According to rev-vdW-DF2, solid Cr(C10H12O)(CO)3 (C10H12O has SMILES OC1CCCc2ccccc21) (molecular crystal in the P21/c structure, primitive cell of 8 formula units) (remark: this method missed its lab check on differences between like compounds; this functional's sublimation energies depend on the pseudopotentials) has a sublimation energy at 0 K without ZPE of 131.2 kJ/mol, a sublimation enthalpy at 298 K, estimated as the static lattice energy magnitude minus 2RT of 126.2 kJ/mol, an E<sub>coh</sub> (relative to isolated molecules at the in-crystal geometry) of 153.9 kJ/mol and an energy change on relaxing an isolated molecule from its crystal geometry of -22.8 kJ/mol.
At the PBE0-D4//rev-vdW-DF2 level, solid Dy(C12H26N5)(C5H5)2 (C12H26N5 has SMILES CC(C)N=C(N=C(N(C)C)N(C)C)[N-]C(C)C) (molecular crystal, space group P-1, 2 formula units per primitive cell) (remark: the same calculation in rev-vdW-DF2 missed its lab check on differences between like compounds) shows a sublimation energy at 0 K without ZPE of 123.0 kJ/mol, a sublimation enthalpy at 298 K, estimated as the static lattice energy magnitude minus 2RT of 118.0 kJ/mol and a static sublimation energy (D4 dispersion term only) of 143.6 kJ/mol.
According to r2SCAN+rVV10//rev-vdW-DF2, solid Zr(C11H19O2)4 (C11H19O2 has SMILES CC(C)C(=O)C=C([O-])CC(C)(C)C) (molecular crystal, space group C2/c, Z = 2 in the primitive cell, hypothetical structure based on the Hf analogue) (remark: the same calculation in rev-vdW-DF2 missed its lab check on differences between like compounds) has a sublimation energy at 0 K without ZPE of 206.4 kJ/mol and a ΔH<sub>sub</sub>(298 K) of 204.4 kJ/mol.
According to r2SCAN-D4//rev-vdW-DF2, solid Ga2(C8H5F3NO)2(OtBu)4 (C8H5F3NO has SMILES [O-]C(=Cc1ccccn1)C(F)(F)F) (molecular crystal, space group P21/c, Z = 4 in the primitive cell, hypothetical structure based on the Al analogue) (remark: the same calculation in rev-vdW-DF2 missed its lab check on differences between like compounds) has a sublimation energy at 0 K without ZPE of 150.7 kJ/mol, a sublimation enthalpy at 298 K, estimated as the static lattice energy magnitude minus 2RT of 145.7 kJ/mol and a static sublimation energy (D4 dispersion term only) of 105.6 kJ/mol.
At the r2SCAN-D4//rev-vdW-DF2 level, solid Fe(C16H28P)2 (C16H28P has SMILES CCCc1[p-]c(CCC)c(CCC)c1CCC) (molecular solid with P21/c symmetry, 4-formula-unit primitive cell, idealized ordered version of a disordered crystal) (remark: the same calculation in rev-vdW-DF2 missed its lab check on differences between like compounds) shows a sublimation energy at 0 K without ZPE of 154.3 kJ/mol, a sublimation enthalpy at 298 K, estimated as the static lattice energy magnitude minus 2RT of 149.3 kJ/mol and a static sublimation energy (D4 dispersion term only) of 116.1 kJ/mol.
At the r2SCAN-D4//rev-vdW-DF2 level, solid Al(CNtBu)(tBu)3 (molecular crystal in the P21/c structure, primitive cell of 8 formula units) (remark: the same calculation in rev-vdW-DF2 missed its lab check on differences between like compounds) shows a sublimation energy at 0 K without ZPE of 103.4 kJ/mol, a sublimation enthalpy at 298 K, estimated as the static lattice energy magnitude minus 2RT of 98.4 kJ/mol and a static sublimation energy (D4 dispersion term only) of 65.3 kJ/mol.
At the r2SCAN+rVV10//rev-vdW-DF2 level, solid Co(C9H21Si2)2 (C9H21Si2 has SMILES C[Si](C)(C)C=C[CH-][Si](C)(C)C) (molecular crystal in the P21/c structure, primitive cell of 4 formula units) (remark: the same calculation in rev-vdW-DF2 missed its lab check on differences between like compounds) shows a sublimation energy at 0 K without ZPE of 125.1 kJ/mol and a sublimation enthalpy at 298 K, estimated as the static lattice energy magnitude minus 2RT of 120.1 kJ/mol.
According to rev-vdW-DF2, solid Lu(hmds)(C10H9)2 (C10H9 has SMILES Cc1cc2cccc[c-]2c1) (molecular crystal, space group P21/c, Z = 4 in the primitive cell, hypothetical structure based on the Gd analogue) (remark: this method missed its lab check on differences between like compounds; this functional's sublimation energies depend on the pseudopotentials) has a sublimation energy at 0 K without ZPE of 149.1 kJ/mol, a sublimation enthalpy at 298 K, estimated as the static lattice energy magnitude minus 2RT of 144.2 kJ/mol, an E<sub>coh</sub> (relative to isolated molecules at the in-crystal geometry) of 154.3 kJ/mol and an energy change on relaxing an isolated molecule from its crystal geometry of -5.2 kJ/mol.
According to r2SCAN-D4//rev-vdW-DF2, solid Nb2Sr(dmae)2(C2H6O)2(OEt)10 (C2H6O has SMILES CCO) (molecular crystal, space group Pbcn, 4 formula units per primitive cell, an ordered model of a disordered crystal) (remark: the same calculation in rev-vdW-DF2 missed its lab check on differences between like compounds) has a sublimation energy at 0 K without ZPE of 158.7 kJ/mol, a sublimation enthalpy at 298 K, estimated as the static lattice energy magnitude minus 2RT of 153.7 kJ/mol and a static sublimation energy (D4 dispersion term only) of 127.0 kJ/mol.
According to r2SCAN+rVV10//rev-vdW-DF2, the sublimation Mo2Cl10(s) → Mo2Cl10(g) (molecular crystal, space group P21/c, 4 formula units per primitive cell) (remark: the same calculation in rev-vdW-DF2 missed its lab check on differences between like compounds; the crystal's electronic state is unsure) has a sublimation energy at 0 K without ZPE of 129.8 kJ/mol and a ΔH<sub>sub</sub>(298 K) of 125.1 kJ/mol.
According to r2SCAN+rVV10//rev-vdW-DF2, solid Ca(dme)(C5H5)2 (molecular crystal, space group Fdd2, 2 formula units per primitive cell) (remark: the same calculation in rev-vdW-DF2 missed its lab check on differences between like compounds) has a sublimation energy at 0 K without ZPE of 143.4 kJ/mol and a ΔH<sub>sub</sub>(298 K) of 137.2 kJ/mol.
At the r2SCAN+rVV10//rev-vdW-DF2 level, solid Os(C14H20Si2) (C14H20Si2 has SMILES C[Si](C)(c1ccc[cH-]1)[Si](C)(C)[c-]1cccc1) (molecular crystal in the P21/c structure, primitive cell of 4 formula units) (remark: the same calculation in rev-vdW-DF2 missed its lab check on differences between like compounds) shows a sublimation energy at 0 K without ZPE of 121.1 kJ/mol and a sublimation enthalpy at 298 K, estimated as the static lattice energy magnitude minus 2RT of 116.2 kJ/mol.